Relaxed structures from a DFT study of these cases:
- P on Si's site with added H near the interface of SiO2 on Si(001) (model 3)
- P on Si's site near the interface of SiO2 on Si(001) (model 3)

They can include metastable forms and reference structures, such as a clean host or a free molecule. Learned potentials proposed many of the starting structures, and made any amorphous part.

A periodic cell (H7O69PSi132), relaxed in r2SCAN:
209
Lattice="10.8886 0 0 0 10.8886 0 0.5359 0.1607 30.0152" pbc="T T T"
O 2.815 8.19 0.145
O 8.325 2.696 0.236
Si 4.411 4.107 0.641
Si 1.662 7.099 0.604
Si 3.937 9.311 0.619
Si 1.295 1.288 0.727
Si 7.253 1.56 0.776
Si 9.435 3.77 0.823
Si 7.461 7.378 0.78
Si 9.149 9.104 0.756
Si 2.824 5.41 1.851
Si 5.577 8.211 1.944
Si 2.851 0.036 1.968
Si 8.326 5.505 1.969
Si 0.103 8.207 1.973
Si 5.686 2.771 2.067
Si 8.304 10.85 2.107
Si 0.043 2.622 2.177
Si 4.247 1.377 3.342
Si 1.493 4.085 3.324
Si 4.224 6.763 3.27
Si 1.482 9.568 3.342
Si 7 4.148 3.421
Si 9.725 6.776 3.364
Si 6.832 9.575 3.408
Si 9.626 1.286 3.53
Si 2.864 2.735 4.692
Si 0.173 5.438 4.741
Si 5.562 5.463 4.723
Si 2.858 8.15 4.657
Si 8.279 8.158 4.651
Si 5.571 0.065 4.797
Si 8.272 2.712 4.815
Si 0.163 10.856 4.787
Si 9.657 9.47 6.029
Si 1.505 1.378 6.092
Si 4.22 4.084 6.081
Si 9.684 4.091 6.102
Si 1.517 6.811 6.094
Si 6.934 6.83 6.071
Si 4.193 9.533 6.063
Si 6.989 1.307 6.221
Si 5.581 2.726 7.435
Si 2.871 5.449 7.439
Si 8.284 5.454 7.438
Si 5.555 8.172 7.441
Si 10.997 8.181 7.444
Si 2.847 10.888 7.439
Si 0.147 2.74 7.461
Si 8.495 10.705 7.636
H 9.493 9.681 8.579
Si 4.201 1.384 8.776
Si 1.505 4.098 8.805
Si 6.927 4.096 8.803
Si 4.207 6.819 8.821
Si 9.651 6.812 8.802
Si 1.473 9.536 8.795
Si 6.88 9.53 8.841
Si 9.673 1.427 8.858
P 8.279 8.155 10.136
Si 2.864 2.73 10.168
Si 8.278 2.764 10.193
Si 11.012 5.437 10.165
Si 5.593 5.465 10.159
Si 2.836 8.194 10.166
Si 5.524 10.936 10.172
Si 11.004 10.881 10.156
Si 1.509 1.345 11.525
Si 6.871 1.41 11.54
Si 4.243 4.096 11.536
Si 1.499 6.781 11.513
Si 6.968 6.826 11.529
Si 9.607 9.494 11.476
Si 4.171 9.594 11.532
Si 9.672 4.095 11.556
Si 10.94 8.08 12.823
Si 5.58 8.24 12.811
Si 8.192 10.837 12.8
Si 11.059 2.711 12.863
Si 2.901 5.454 12.889
Si 8.331 5.467 12.926
Si 5.556 2.779 12.986
Si 2.844 10.936 12.961
Si 9.597 1.303 14.055
Si 1.414 9.442 14.117
Si 1.557 4.061 14.233
Si 4.285 6.888 14.195
Si 6.96 4.168 14.338
Si 9.658 6.801 14.347
Si 6.879 9.531 14.266
Si 4.199 1.418 14.39
Si 10.877 10.751 15.39
Si 8.37 2.671 15.515
Si 2.807 8.174 15.501
Si 11.095 5.391 15.6
Si 5.762 5.763 15.656
Si 8.257 8.205 15.654
Si 5.572 10.908 15.686
Si 3.042 2.982 15.765
O 1.062 0.887 16.091
Si 10.101 3.638 16.778
Si 7.258 1.159 16.928
Si 4.213 4.638 16.875
Si 1.785 6.57 16.889
Si 3.986 9.629 16.884
Si 9.398 9.769 16.918
Si 0.818 2.005 17.24
O 2.331 2.609 17.254
Si 6.906 7.138 17.261
O 3.01 5.621 17.43
O 8.345 10.923 17.444
H 3.072 10.558 17.606
H 9.681 4.008 18.142
O 6.743 2.009 18.223
O 5.005 4.021 18.156
O 1.071 7.232 18.194
O 9.981 9.007 18.25
Si 5.363 8.538 18.383
O 11.193 1.204 18.549
Si 6.304 3.415 18.892
O 7.549 4.463 18.908
O 9.559 6.44 18.942
Si 10.614 7.683 18.956
Si 7.982 6.028 19.133
O 5.974 9.822 19.233
O 4.76 7.514 19.527
Si 10.919 1.221 20.139
O 5.844 3.125 20.397
O 9.329 1.159 20.5
O 11.041 8.111 20.456
O 0.67 2.587 20.682
O 7.721 6.324 20.723
Si 5.651 10.395 20.722
O 0.702 10.757 20.747
O 4.67 0.787 20.763
O 3.258 2.951 21.026
Si 4.558 7.659 21.136
Si 4.722 2.335 21.244
O 1.59 4.952 21.41
Si 10.938 9.422 21.401
O 7.041 10.873 21.365
O 3.034 7.253 21.486
O 4.918 9.193 21.537
Si 8.598 0.237 21.629
Si 1.782 3.333 21.578
O 9.358 9.696 21.654
O 5.516 6.671 21.973
Si 7.012 6.104 22.173
Si 2.333 6.061 22.327
O 6.989 4.545 22.634
O 5.222 2.507 22.776
O 0.797 9.153 22.798
O 8.749 0.957 23.058
O 1.52 2.813 23.081
O 3.481 5.237 23.117
O 1.35 6.68 23.441
O 7.713 6.957 23.359
Si 6.214 3.491 23.605
H 1.97 3.225 23.827
Si 0.67 8.047 23.967
O 10.022 7.727 24.256
Si 8.098 1.198 24.51
O 7.222 2.559 24.455
O 5.348 4.354 24.667
Si 3.927 5.11 24.657
Si 8.582 7.205 24.703
O 7.188 10.793 24.919
O 2.755 4.195 25.315
O 4.051 6.565 25.333
O 1.357 8.595 25.303
O 9.328 1.419 25.535
O 8.717 5.8 25.514
O 7.957 8.355 25.667
O 5.44 8.821 25.729
Si 6.888 9.547 25.923
H 2.828 10.581 25.855
O 0.764 2.683 26.165
Si 4.547 7.652 26.431
Si 2.146 9.425 26.446
Si 2.043 3.559 26.621
Si 10.163 2.226 26.652
O 9.358 3.601 26.986
Si 8.973 5.181 26.991
O 3.251 8.389 27.067
O 3.127 2.608 27.345
O 5.298 4.144 27.424
O 6.943 10.175 27.422
O 5.406 6.824 27.538
O 1.642 4.78 27.59
O 1.099 9.955 27.562
O 5.385 1.436 27.737
O 10.192 6.024 27.679
O 7.611 5.357 27.836
O 10.36 1.188 27.887
Si 4.58 2.808 28.021
Si 6.028 5.436 28.108
Si 6.159 0.218 28.492
Si 0.582 5.524 28.554
Si 11.031 10.765 28.585
O 9.923 9.744 29.194
O 1.375 6.722 29.291
O 5.1 10.171 29.286
H 7.714 7.305 29.359
O 7.212 0.911 29.493
O 4.434 3.098 29.609
O 10.906 4.44 29.602
O 5.77 5.35 29.713
H 2.353 2.398 29.756
O 0.973 0.338 29.889

A periodic cell (H7O69PSi132), relaxed in r2SCAN:
209
Lattice="10.8886 0 0 0 10.8886 0 0.5359 0.1607 30.0152" pbc="T T T"
O 2.792 8.212 0.143
O 8.302 2.726 0.233
Si 4.379 4.123 0.627
Si 1.637 7.119 0.595
Si 3.912 9.334 0.616
Si 1.268 1.303 0.707
Si 9.115 9.121 0.732
Si 7.23 1.584 0.761
Si 9.418 3.795 0.819
Si 7.425 7.405 0.752
Si 2.796 5.428 1.841
Si 8.307 5.549 1.944
Si 5.552 8.231 1.937
Si 2.812 0.056 1.96
Si 5.66 2.795 2.048
Si 0.063 8.226 1.951
Si 8.279 10.869 2.088
Si 10.913 2.637 2.167
Si 4.207 1.41 3.316
Si 1.467 4.106 3.317
Si 4.191 6.786 3.257
Si 1.418 9.591 3.325
Si 6.965 4.207 3.377
Si 9.694 6.811 3.369
Si 6.819 9.588 3.399
Si 9.605 1.295 3.515
Si 2.799 8.173 4.616
Si 5.508 0.066 4.749
Si 2.837 2.758 4.687
Si 8.274 2.794 4.739
Si 0.142 5.454 4.736
Si 5.54 5.5 4.714
Si 8.259 8.189 4.682
Si 0.116 10.865 4.808
Si 4.119 9.542 6.018
Si 1.475 1.395 6.081
Si 6.89 1.45 6.065
Si 4.191 4.124 6.065
Si 9.664 4.108 6.112
Si 1.488 6.833 6.079
Si 6.904 6.861 6.081
Si 9.595 9.52 6.11
Si 8.255 0.085 7.394
Si 5.54 2.774 7.443
Si 8.264 5.476 7.44
Si 5.491 8.225 7.383
Si 2.811 10.904 7.427
Si 11.017 2.733 7.469
Si 2.851 5.474 7.451
Si 10.982 8.174 7.452
Si 6.729 9.745 8.656
Si 4.156 1.412 8.766
Si 9.636 1.364 8.819
Si 1.531 4.061 8.814
Si 6.94 4.091 8.809
Si 9.732 6.709 8.816
Si 4.222 6.84 8.813
Si 1.474 9.525 8.799
H 7.578 8.854 9.528
Si 5.475 0.113 10.142
Si 2.869 2.726 10.179
Si 8.291 2.731 10.194
Si 11.067 5.375 10.17
Si 5.61 5.47 10.159
Si 2.841 8.18 10.178
Si 10.996 10.858 10.16
P 8.772 7.655 10.588
Si 1.515 1.324 11.525
Si 6.87 1.394 11.533
Si 4.268 4.087 11.544
Si 1.514 6.76 11.527
Si 4.198 9.586 11.512
Si 9.685 4.068 11.56
Si 7 6.727 11.606
Si 9.694 9.453 11.563
Si 5.614 8.226 12.793
Si 8.195 10.806 12.778
Si 11.066 2.68 12.87
Si 2.926 5.438 12.897
Si 11.021 8.072 12.892
Si 5.581 2.763 12.997
Si 8.332 5.382 12.99
Si 2.86 10.899 12.96
Si 9.614 1.249 14.052
Si 1.579 4.034 14.234
Si 4.331 6.863 14.195
Si 1.494 9.397 14.186
Si 9.683 6.766 14.35
Si 6.905 9.504 14.268
Si 4.216 1.392 14.38
Si 6.99 4.092 14.406
Si 10.909 10.713 15.4
Si 8.414 2.605 15.549
Si 11.125 5.371 15.607
Si 2.885 8.137 15.551
Si 5.792 5.729 15.671
Si 8.287 8.17 15.653
Si 5.603 10.892 15.683
Si 3.066 2.951 15.764
O 1.066 0.888 16.084
Si 10.13 3.623 16.791
Si 4.237 4.602 16.88
Si 1.822 6.534 16.912
Si 4.04 9.618 16.909
Si 9.427 9.728 16.926
Si 7.295 1.113 16.953
Si 0.841 1.991 17.248
O 2.362 2.576 17.258
Si 6.934 7.114 17.268
O 3.03 5.567 17.458
O 8.358 10.858 17.473
H 3.106 10.542 17.613
O 5.038 3.972 18.149
O 6.781 1.968 18.248
H 9.701 3.992 18.151
O 1.102 7.186 18.22
O 10.016 8.963 18.253
Si 5.409 8.53 18.404
O 11.212 1.179 18.55
Si 6.334 3.38 18.899
O 7.574 4.435 18.92
O 9.583 6.405 18.966
Si 10.641 7.645 18.971
Si 8.003 6.002 19.139
O 6.026 9.801 19.267
O 4.78 7.508 19.537
Si 10.93 1.204 20.139
O 5.865 3.105 20.404
O 9.34 1.147 20.503
O 11.056 8.09 20.471
O 0.68 2.574 20.678
O 7.723 6.311 20.724
Si 5.668 10.386 20.743
O 4.679 0.773 20.767
O 0.71 10.742 20.753
O 3.269 2.945 21.008
Si 4.564 7.654 21.142
Si 4.729 2.324 21.24
O 1.595 4.943 21.404
Si 10.943 9.408 21.405
O 7.047 10.879 21.403
O 3.037 7.249 21.483
Si 8.61 0.229 21.636
Si 1.794 3.324 21.567
O 4.924 9.186 21.552
O 9.361 9.684 21.652
O 5.517 6.664 21.982
Si 7.014 6.098 22.173
Si 2.334 6.055 22.319
O 6.99 4.54 22.638
O 5.213 2.506 22.778
O 0.793 9.147 22.809
O 8.776 0.95 23.066
O 1.542 2.801 23.072
O 3.483 5.233 23.11
O 1.349 6.672 23.436
O 7.714 6.957 23.357
Si 6.209 3.487 23.603
H 1.988 3.222 23.815
Si 0.667 8.034 23.971
O 10.022 7.711 24.268
O 7.221 2.554 24.446
Si 8.101 1.197 24.505
Si 3.926 5.113 24.649
O 5.344 4.351 24.668
Si 8.575 7.204 24.704
O 7.188 10.794 24.913
O 2.747 4.207 25.309
O 4.047 6.569 25.325
O 1.351 8.58 25.311
O 9.318 1.42 25.543
O 8.693 5.799 25.518
O 7.951 8.358 25.667
O 5.434 8.827 25.713
H 2.811 10.582 25.841
Si 6.88 9.551 25.916
O 0.749 2.7 26.152
Si 4.542 7.659 26.419
Si 2.138 9.425 26.441
Si 10.154 2.237 26.65
Si 2.028 3.572 26.609
O 9.346 3.606 26.991
Si 8.956 5.184 26.993
O 3.252 8.398 27.064
O 3.108 2.617 27.334
O 5.28 4.155 27.419
O 6.921 10.181 27.417
O 5.404 6.836 27.526
O 1.627 4.791 27.582
O 1.096 9.96 27.562
O 5.366 1.449 27.728
O 10.174 6.033 27.678
O 7.598 5.355 27.846
O 10.364 1.203 27.887
Si 4.559 2.82 28.01
Si 6.012 5.446 28.101
Si 6.142 0.233 28.481
Si 0.568 5.537 28.546
Si 11.02 10.771 28.577
O 9.898 9.755 29.17
O 1.36 6.741 29.277
H 7.668 7.333 29.334
O 5.081 10.197 29.289
O 7.199 0.933 29.477
O 4.402 3.112 29.598
O 10.899 4.457 29.603
H 2.314 2.4 29.717
O 5.741 5.367 29.704
O 0.945 0.333 29.896

A periodic cell (H7O69PSi132, charge +1, net moment 1 μB), relaxed in r2SCAN:
209
Lattice="10.8886 0 0 0 10.8886 0 0.5359 0.1607 30.0152" pbc="T T T"
O 8.324 2.703 0.246
O 2.819 8.188 0.154
Si 4.408 4.107 0.626
Si 1.663 7.096 0.599
Si 3.939 9.311 0.62
Si 1.293 1.282 0.713
Si 9.15 9.101 0.749
Si 7.254 1.56 0.768
Si 9.441 3.772 0.825
Si 7.46 7.376 0.772
Si 2.825 5.409 1.846
Si 5.581 8.207 1.943
Si 2.839 0.03 1.968
Si 8.331 5.514 1.969
Si 0.103 8.204 1.972
Si 5.682 2.77 2.054
Si 8.306 10.847 2.1
Si 0.049 2.616 2.174
Si 4.234 1.384 3.327
Si 1.494 4.084 3.319
Si 4.223 6.761 3.266
Si 6.99 4.158 3.404
Si 9.723 6.786 3.376
Si 1.47 9.565 3.352
Si 6.846 9.563 3.407
Si 9.636 1.272 3.524
Si 2.86 2.735 4.69
Si 0.168 5.429 4.738
Si 5.561 5.465 4.722
Si 2.863 8.152 4.654
Si 8.286 8.165 4.686
Si 5.54 0.038 4.764
Si 8.299 2.738 4.778
Si 0.154 10.848 4.814
Si 1.509 1.374 6.094
Si 6.918 1.379 6.122
Si 4.213 4.09 6.073
Si 9.693 4.082 6.117
Si 1.516 6.808 6.077
Si 6.937 6.822 6.079
Si 4.197 9.52 6.08
Si 9.636 9.495 6.103
Si 8.288 5.447 7.441
Si 2.866 5.452 7.446
Si 11.016 8.159 7.444
Si 2.846 10.883 7.441
Si 0.143 2.709 7.475
Si 5.564 2.742 7.452
Si 5.583 8.173 7.458
Si 8.309 10.891 7.463
Si 4.204 1.37 8.781
Si 9.65 1.358 8.848
Si 1.504 4.084 8.803
Si 6.943 4.084 8.812
Si 4.219 6.818 8.82
Si 9.669 6.788 8.809
Si 1.484 9.52 8.801
Si 6.933 9.557 8.84
P 8.309 8.147 10.14
Si 2.875 2.729 10.163
Si 8.282 2.733 10.203
Si 11.029 5.424 10.173
Si 5.6 5.456 10.155
Si 2.842 8.177 10.172
Si 5.538 10.938 10.178
Si 11.021 10.861 10.173
H 8.07 10.844 11.127
Si 1.525 1.347 11.516
Si 4.244 4.098 11.535
Si 9.679 4.084 11.548
Si 1.536 6.741 11.519
Si 6.974 6.813 11.52
Si 9.685 9.425 11.512
Si 4.176 9.585 11.523
Si 6.823 1.453 11.568
Si 11.079 2.714 12.85
Si 10.999 8.007 12.833
Si 5.579 8.222 12.794
Si 8.215 10.807 12.765
Si 2.92 5.434 12.895
Si 8.34 5.46 12.917
Si 5.518 2.821 13.018
Si 2.849 10.925 12.951
Si 9.607 1.307 14.011
Si 1.429 9.423 14.11
Si 1.571 4.052 14.238
Si 4.297 6.873 14.197
Si 6.876 9.514 14.236
Si 6.956 4.184 14.341
Si 9.669 6.779 14.347
Si 4.187 1.417 14.389
Si 10.874 10.736 15.361
Si 8.37 2.664 15.477
Si 2.82 8.166 15.498
Si 11.1 5.376 15.601
Si 8.264 8.198 15.629
Si 5.768 5.766 15.671
Si 5.58 10.905 15.657
Si 3.043 2.969 15.776
O 1.04 0.899 16.047
Si 10.094 3.621 16.762
Si 7.263 1.158 16.901
Si 4.215 4.629 16.884
Si 1.79 6.564 16.888
Si 3.999 9.629 16.869
Si 9.401 9.764 16.901
Si 0.805 1.988 17.23
O 2.32 2.587 17.251
Si 6.915 7.149 17.259
O 3.009 5.612 17.426
O 8.346 10.92 17.413
H 3.08 10.577 17.559
H 9.637 3.987 18.113
O 6.753 2.021 18.183
O 5.004 4.017 18.165
O 1.075 7.236 18.182
O 9.982 8.999 18.225
Si 5.371 8.551 18.383
O 11.177 1.172 18.524
Si 6.313 3.412 18.887
O 7.55 4.471 18.893
O 9.568 6.436 18.927
Si 10.617 7.683 18.949
Si 7.992 6.029 19.134
O 5.977 9.836 19.224
O 4.765 7.52 19.513
Si 10.926 1.217 20.124
O 5.872 3.101 20.389
O 11.041 8.118 20.443
O 9.339 1.169 20.499
O 0.697 2.589 20.627
O 7.734 6.323 20.721
Si 5.656 10.4 20.722
O 0.71 10.758 20.736
O 4.666 0.784 20.763
O 3.278 2.968 20.998
Si 4.563 7.658 21.127
Si 4.73 2.334 21.237
O 1.595 4.955 21.39
Si 10.942 9.426 21.396
O 7.048 10.883 21.355
Si 1.795 3.336 21.545
O 3.039 7.253 21.472
O 4.931 9.189 21.529
Si 8.604 0.244 21.626
O 9.362 9.702 21.643
O 5.521 6.664 21.954
Si 7.017 6.101 22.17
Si 2.335 6.061 22.313
O 6.992 4.542 22.627
O 5.222 2.51 22.77
O 0.799 9.153 22.791
O 1.524 2.799 23.041
O 8.752 0.957 23.058
O 3.481 5.237 23.107
O 1.35 6.68 23.426
O 7.71 6.955 23.358
Si 6.215 3.492 23.601
H 1.968 3.205 23.793
Si 0.67 8.044 23.959
O 10.022 7.725 24.248
Si 8.096 1.199 24.508
O 7.22 2.559 24.453
Si 3.924 5.11 24.646
O 5.347 4.356 24.661
Si 8.584 7.205 24.699
O 7.187 10.794 24.92
O 2.753 4.194 25.307
O 4.046 6.564 25.327
O 1.355 8.59 25.298
O 9.323 1.418 25.539
O 8.721 5.801 25.515
O 7.959 8.353 25.666
O 5.44 8.82 25.723
H 2.822 10.582 25.848
Si 6.887 9.544 25.918
O 0.762 2.681 26.16
Si 4.544 7.651 26.422
Si 2.145 9.422 26.436
Si 10.161 2.226 26.649
Si 2.041 3.557 26.61
O 9.361 3.601 26.994
Si 8.972 5.18 26.989
O 3.251 8.39 27.064
O 3.124 2.607 27.34
O 5.299 4.141 27.422
O 6.938 10.167 27.423
O 5.402 6.824 27.534
O 1.641 4.774 27.589
O 1.101 9.949 27.562
O 5.385 1.435 27.74
O 10.188 6.022 27.69
O 7.611 5.358 27.838
O 10.363 1.189 27.89
Si 4.577 2.807 28.011
Si 6.026 5.438 28.097
Si 6.161 0.217 28.486
Si 0.583 5.521 28.549
Si 11.031 10.762 28.576
O 9.921 9.74 29.191
O 1.377 6.721 29.292
O 5.104 10.18 29.3
H 7.71 7.298 29.355
O 7.218 0.909 29.491
O 4.426 3.098 29.604
O 10.917 4.445 29.615
H 2.354 2.389 29.742
O 5.767 5.353 29.708
O 0.964 0.328 29.894

A periodic cell (H7O69PSi132, charge +1, net moment 1 μB), relaxed in r2SCAN:
209
Lattice="10.8886 0 0 0 10.8886 0 0.5359 0.1607 30.0152" pbc="T T T"
O 2.8 8.178 0.143
O 8.31 2.69 0.233
Si 4.382 4.091 0.614
Si 1.643 7.086 0.584
Si 3.921 9.301 0.607
Si 1.271 1.266 0.701
Si 7.237 1.547 0.75
Si 7.43 7.355 0.749
Si 9.119 9.077 0.717
Si 9.425 3.76 0.812
Si 2.801 5.394 1.828
Si 0.07 8.191 1.944
Si 5.559 8.19 1.928
Si 2.821 0.019 1.953
Si 5.66 2.752 2.034
Si 8.306 5.498 1.951
Si 8.285 10.822 2.072
Si 10.922 2.606 2.161
Si 4.195 6.744 3.244
Si 4.216 1.371 3.313
Si 1.477 4.074 3.308
Si 1.434 9.553 3.319
Si 6.967 4.137 3.381
Si 9.699 6.773 3.355
Si 6.825 9.549 3.388
Si 9.619 1.241 3.491
Si 2.813 8.133 4.612
Si 2.843 2.724 4.677
Si 8.274 2.697 4.735
Si 0.142 5.416 4.719
Si 5.535 5.444 4.695
Si 8.264 8.15 4.666
Si 5.516 10.908 4.748
Si 0.138 10.837 4.797
Si 6.908 6.801 6.044
Si 4.132 9.505 6.025
Si 1.493 1.365 6.082
Si 6.9 1.359 6.107
Si 9.67 4.033 6.061
Si 4.194 4.079 6.064
Si 1.486 6.8 6.062
Si 9.617 9.482 6.081
Si 5.548 2.725 7.44
Si 2.839 5.444 7.431
Si 8.258 5.383 7.367
Si 5.501 8.146 7.376
Si 10.992 8.158 7.437
Si 2.825 10.871 7.431
Si 11.016 2.703 7.456
Si 8.3 10.873 7.451
Si 9.634 6.711 8.715
Si 6.838 9.521 8.726
Si 4.198 1.352 8.778
Si 9.647 1.355 8.837
Si 1.484 4.084 8.801
Si 6.928 4.067 8.799
Si 4.191 6.806 8.809
Si 1.464 9.52 8.808
P 7.979 7.851 9.807
Si 5.556 5.419 10.148
Si 2.883 2.741 10.16
Si 8.288 2.733 10.19
Si 11.006 5.437 10.171
Si 2.838 8.185 10.172
Si 0.189 10.94 10.182
Si 5.555 10.916 10.168
H 8.952 8.818 10.726
Si 1.554 1.398 11.538
Si 6.886 1.403 11.547
Si 1.5 6.786 11.519
Si 6.906 6.766 11.516
Si 4.183 9.592 11.525
Si 4.238 4.084 11.55
Si 9.677 4.085 11.551
Si 9.839 9.716 11.731
Si 5.602 8.255 12.806
Si 11.073 2.732 12.882
Si 2.911 5.464 12.896
Si 8.35 5.48 12.914
Si 11.024 8.095 12.901
Si 8.216 10.912 12.881
Si 5.576 2.784 12.993
Si 2.873 10.946 12.963
Si 9.615 1.367 14.125
Si 4.309 6.903 14.199
Si 1.483 9.46 14.178
Si 1.576 4.077 14.251
Si 6.981 4.19 14.347
Si 6.908 9.535 14.277
Si 4.222 1.428 14.4
Si 9.673 6.815 14.356
Si 10.908 10.775 15.412
Si 2.872 8.195 15.546
Si 8.399 2.737 15.578
Si 11.119 5.413 15.612
Si 5.778 5.779 15.66
Si 8.279 8.214 15.67
Si 5.603 10.921 15.691
Si 3.062 2.989 15.781
O 1.087 0.925 16.098
Si 10.14 3.682 16.834
Si 7.281 1.18 16.942
Si 4.232 4.649 16.884
Si 1.812 6.591 16.906
Si 4.038 9.655 16.921
Si 9.426 9.784 16.934
Si 0.843 2.023 17.268
O 2.36 2.623 17.273
Si 6.928 7.141 17.272
O 3.025 5.625 17.438
O 8.369 10.941 17.44
H 3.106 10.585 17.618
O 6.748 2.006 18.241
O 5.034 4.033 18.154
H 9.763 4.069 18.205
O 1.084 7.244 18.203
O 9.998 9.017 18.261
Si 5.404 8.552 18.411
O 11.202 1.196 18.552
Si 6.321 3.42 18.906
O 7.576 4.459 18.906
O 9.571 6.454 18.954
Si 10.629 7.694 18.974
Si 8 6.024 19.146
O 6.028 9.824 19.26
O 4.783 7.523 19.535
Si 10.925 1.226 20.147
O 5.851 3.141 20.406
O 9.335 1.165 20.506
O 11.059 8.122 20.468
O 0.674 2.603 20.662
O 7.723 6.316 20.728
Si 5.668 10.406 20.741
O 4.683 0.795 20.75
O 0.711 10.768 20.762
O 3.261 2.955 21.009
Si 4.567 7.669 21.145
Si 4.723 2.341 21.242
O 1.597 4.963 21.394
Si 10.946 9.432 21.417
O 7.047 10.893 21.4
O 3.042 7.261 21.481
O 4.924 9.204 21.544
Si 8.609 0.245 21.642
Si 1.787 3.343 21.564
O 9.363 9.702 21.655
O 5.522 6.679 21.981
Si 7.014 6.101 22.18
Si 2.338 6.066 22.318
O 6.985 4.543 22.641
O 5.213 2.509 22.777
O 0.796 9.161 22.816
O 8.772 0.962 23.072
O 1.519 2.818 23.063
O 3.484 5.236 23.106
O 1.358 6.684 23.435
O 7.722 6.955 23.359
Si 6.208 3.487 23.608
H 1.971 3.223 23.811
Si 0.674 8.042 23.975
O 10.03 7.711 24.269
Si 8.09 1.191 24.511
O 7.213 2.55 24.455
Si 3.917 5.104 24.648
O 5.34 4.35 24.671
Si 8.585 7.197 24.705
O 7.178 10.782 24.905
O 2.741 4.186 25.299
O 4.028 6.555 25.335
O 1.359 8.584 25.315
O 8.704 5.789 25.516
O 9.302 1.399 25.56
O 7.959 8.348 25.668
O 5.437 8.802 25.706
Si 6.88 9.534 25.906
H 2.823 10.582 25.854
O 0.746 2.67 26.146
Si 4.54 7.644 26.42
Si 2.15 9.422 26.446
Si 2.024 3.547 26.597
Si 10.152 2.216 26.653
O 9.354 3.591 26.996
Si 8.957 5.167 26.989
O 3.26 8.394 27.073
O 3.105 2.594 27.326
O 5.278 4.131 27.416
O 6.921 10.159 27.41
O 5.4 6.815 27.529
O 1.621 4.763 27.575
O 1.109 9.95 27.574
O 5.364 1.424 27.727
O 10.169 6.015 27.689
O 7.595 5.334 27.838
O 10.366 1.187 27.897
Si 4.555 2.795 28
Si 6.011 5.423 28.092
Si 6.142 0.207 28.471
Si 0.568 5.511 28.538
Si 11.018 10.749 28.577
O 9.898 9.719 29.162
O 1.366 6.713 29.272
H 7.672 7.276 29.335
O 5.088 10.17 29.289
O 7.203 0.902 29.47
O 4.397 3.083 29.592
O 10.907 4.436 29.608
H 2.32 2.351 29.702
O 5.745 5.337 29.701
O 0.924 0.299 29.918
